DFT results

formula, space group, case, theory, remark, result
monoclinic hafnia, P21/c, "H_i–W_Hf, charge +1, spin 1, about C1 symmetry, nucleus: O with 1 H at 0.98 Å, 1 W at 2.15 Å and 2 Hf at 2.20 to 2.25 Å, 2.15 Å from the atom with the most spin", HSE06, -, ¹⁷O hyperfine coupling (Axx + Ayy + Azz)/3 3.91 MHz; electron–nuclear dipolar coupling constant T for ¹⁷O (A∥ = A_iso + 2T) 0.98 MHz; electric quadrupole interaction constant eQV_zz/h of O-17 -5.96 MHz; electric field gradient asymmetry parameter 0.61; Voronoi atomic spin population ρ 0.042 electrons; Ns↑ − Ns↓ in the atom's PAW sphere -0.001 electrons
B4 zinc monoxide, -, "technetium at the zinc position, charge +3, spin 1, about C3v symmetry, nucleus: O with 1 Tc at 1.83 Å and 3 Zn at 2.13 to 2.24 Å, 1.83 Å from the atom with the most spin, mean of 3 alike", PBEsol on HSE06 geometries, -, ¹⁷O hyperfine coupling (Axx + Ayy + Azz)/3 -1.59 MHz; electron–nuclear dipolar coupling constant T for ¹⁷O (A∥ = A_iso + 2T) -8.38 MHz; electric quadrupole interaction constant eQV_zz/h of O-17 3.55 MHz; Voronoi atomic spin population ρ 0.102 electrons
ordered Hf0.5Zr0.5O2, Pc, "Y_Hf–Sr_Hf, polar orthorhombic phase, Hf and Zr in alternate (001) planes, charge 0, spin 1/2, about C1 symmetry, nucleus: O with 2 Zr at 2.07 to 2.08 Å, 1 Y at 2.25 Å and 1 Sr at 2.86 Å, 2.63 Å from the atom with the most spin", HSE06, "a lower, rearranged state exists", ¹⁷O hyperfine coupling (Axx + Ayy + Azz)/3 -11.0 MHz; electron–nuclear dipolar coupling constant T for ¹⁷O (A∥ = A_iso + 2T) -8.86 MHz; electric quadrupole interaction constant eQV_zz/h of O-17 0.99 MHz; electric field gradient asymmetry parameter 0.55; Voronoi atomic spin population ρ 0.050 electrons; Ns↑ − Ns↓ in the atom's PAW sphere 0.002 electrons
corundum (aluminum oxide), -, "point defect Ir_i, charge -2, spin 1/2, about C1 symmetry, nucleus: O with 4 Al at 1.81 to 2.14 Å, 4.48 Å from the atom with the most spin", r²SCAN on HSE06 geometries, "a lower, rearranged state exists; in a test radical the isotropic part was over 25% off the all-electron value", ¹⁷O hyperfine coupling (Axx + Ayy + Azz)/3 -11.9 MHz; electron–nuclear dipolar coupling constant T for ¹⁷O (A∥ = A_iso + 2T) -2.50 MHz
monoclinic zirconium dioxide, -, "Ga_Zr–Cl_O, charge +1, spin 1/2, on the O site with 3 Zr at a mean 2.09 Å, about C1 symmetry, nucleus: O with 2 Zr at 2.05 to 2.11 Å and 1 O at 2.26 Å, with the most spin", DD-PBE0 on HSE06 geometries, this charge is never the stable one, ¹⁷O hyperfine coupling (Axx + Ayy + Azz)/3 -48.2 MHz; electron–nuclear dipolar coupling constant T for ¹⁷O (A∥ = A_iso + 2T) -98.0 MHz; electric quadrupole interaction constant eQV_zz/h of O-17 -10.9 MHz; Voronoi atomic spin population ρ 0.626 electrons
bixbyite indium(III) oxide, Ia-3, "Zn_In–F_O, charge +1, spin 1/2, on the In site with 6 O at a mean 2.19 Å, about C1 symmetry, nucleus: O with 1 Zn at 2.05 Å and 3 In at 2.24 to 2.39 Å, 2.57 Å from the atom with the most spin", PBEsol on HSE06 geometries, -, ¹⁷O hyperfine coupling (Axx + Ayy + Azz)/3 -25.9 MHz; electron–nuclear dipolar coupling constant T for ¹⁷O (A∥ = A_iso + 2T) -46.1 MHz; electric quadrupole interaction constant eQV_zz/h of O-17 -5.68 MHz; Voronoi atomic spin population ρ 0.303 electrons
cubic Y2O3, Ia-3, "Ge on Y's site next to Ge on Y's site, charge -1, spin 1/2, on the Y site with 6 O at a mean 2.28 Å and the Y site with 6 O at a mean 2.28 Å, about C1 symmetry, nucleus: O with 1 Ge at 1.84 Å and 3 Y at 2.35 to 2.44 Å, 1.84 Å from the atom with the most spin", DD-PBE0 on HSE06 geometries, this charge is never the stable one, ¹⁷O hyperfine coupling (Axx + Ayy + Azz)/3 -56.8 MHz; electron–nuclear dipolar coupling constant T for ¹⁷O (A∥ = A_iso + 2T) -14.0 MHz; electric quadrupole interaction constant eQV_zz/h of O-17 -4.45 MHz; Voronoi atomic spin population ρ 0.084 electrons
hexagonal lanthana, P-3m1, "point defect Cu_La, charge +1, spin 1/2, about C1 symmetry, nucleus: O with 4 La at 2.37 to 2.45 Å, 2.92 Å from the atom with the most spin", r²SCAN on HSE06 geometries, "a lower, rearranged state exists; in a test radical the isotropic part was over 25% off the all-electron value", ¹⁷O hyperfine coupling (Axx + Ayy + Azz)/3 -5.86 MHz; electron–nuclear dipolar coupling constant T for ¹⁷O (A∥ = A_iso + 2T) -7.20 MHz
hafnon (hafnium orthosilicate), -, "B_Si–Al_Si, charge -1, spin 1/2, about Cs symmetry, nucleus: O with 1 B at 1.62 Å and 2 Hf at 2.31 to 2.36 Å, with the most spin", HSE06, -, ¹⁷O hyperfine coupling (Axx + Ayy + Azz)/3 -53.4 MHz; electron–nuclear dipolar coupling constant T for ¹⁷O (A∥ = A_iso + 2T) -127 MHz; electric quadrupole interaction constant eQV_zz/h of O-17 -13.3 MHz; electric field gradient asymmetry parameter 0.47; Voronoi atomic spin population ρ 0.849 electrons; Ns↑ − Ns↓ in the atom's PAW sphere 0.013 electrons
zircon (ZrSiO4), -, "Y_Zr–Al_Si, charge -1, spin 1/2, about Cs symmetry, nucleus: O with 1 Al at 1.80 Å, 1 Zr at 2.28 Å and 1 Y at 2.30 Å, with the most spin", HSE06, -, ¹⁷O hyperfine coupling (Axx + Ayy + Azz)/3 -43.7 MHz; electron–nuclear dipolar coupling constant T for ¹⁷O (A∥ = A_iso + 2T) -128 MHz; electric quadrupole interaction constant eQV_zz/h of O-17 -15.3 MHz; electric field gradient asymmetry parameter 0.08; Voronoi atomic spin population ρ 0.868 electrons; Ns↑ − Ns↓ in the atom's PAW sphere 0.012 electrons
rutile (titania), -, "point defect Os_Ti, charge +2, spin 1, about C2h symmetry, nucleus: O with 3 Ti at 1.90 to 1.97 Å, 5.44 Å from the atom with the most spin, mean of 2 alike", HSE06, -, ¹⁷O hyperfine coupling (Axx + Ayy + Azz)/3 -0.99 MHz; electron–nuclear dipolar coupling constant T for ¹⁷O (A∥ = A_iso + 2T) -0.09 MHz; electric quadrupole interaction constant eQV_zz/h of O-17 1.67 MHz; electric field gradient asymmetry parameter 0.73; Voronoi atomic spin population ρ 0.001 electrons
rutile stannic oxide, -, "point defect Ru_Sn, charge 0, spin 1, about D2h symmetry, nucleus: O with 3 Sn at 2.06 to 2.07 Å, 4.25 Å from the atom with the most spin, mean of 8 alike", DD-PBE0 on HSE06 geometries, -, ¹⁷O hyperfine coupling (Axx + Ayy + Azz)/3 -0.70 MHz; electron–nuclear dipolar coupling constant T for ¹⁷O (A∥ = A_iso + 2T) -0.32 MHz; electric quadrupole interaction constant eQV_zz/h of O-17 6.63 MHz; Voronoi atomic spin population ρ 0.002 electrons
tetragonal germania, -, "point defect Pt_Ge, charge +1, spin 1/2, about D2h symmetry, nucleus: O with 1 Pt at 1.91 Å and 2 Ge at 1.92 Å, 1.91 Å from the atom with the most spin, mean of 2 alike", PBEsol on HSE06 geometries, -, ¹⁷O hyperfine coupling (Axx + Ayy + Azz)/3 -5.16 MHz; electron–nuclear dipolar coupling constant T for ¹⁷O (A∥ = A_iso + 2T) -18.3 MHz; Voronoi atomic spin population ρ 0.115 electrons
rocksalt magnesia, -, "Na_Mg–B_Mg, charge +1, spin 1/2, about C1 symmetry, nucleus: O with 4 Mg at 2.02 to 2.15 Å and 1 Na at 2.27 Å, with the most spin", DD-PBE0 on HSE06 geometries, -, ¹⁷O hyperfine coupling (Axx + Ayy + Azz)/3 -42.4 MHz; electron–nuclear dipolar coupling constant T for ¹⁷O (A∥ = A_iso + 2T) -123 MHz; electric quadrupole interaction constant eQV_zz/h of O-17 -15.9 MHz; Voronoi atomic spin population ρ 0.831 electrons
monoclinic gallium(III) oxide, -, "point defect Se_O, charge +3, spin 1/2, on the O site with 3 Ga at a mean 1.91 Å, about C1 symmetry, nucleus: O with 3 Ga at 1.85 to 1.97 Å, 2.95 Å from the atom with the most spin", HSE06, this charge is never the stable one, ¹⁷O hyperfine coupling (Axx + Ayy + Azz)/3 -19.3 MHz; electron–nuclear dipolar coupling constant T for ¹⁷O (A∥ = A_iso + 2T) -9.49 MHz; electric quadrupole interaction constant eQV_zz/h of O-17 5.86 MHz; electric field gradient asymmetry parameter 0.36; Voronoi atomic spin population ρ 0.059 electrons; Ns↑ − Ns↓ in the atom's PAW sphere 0.003 electrons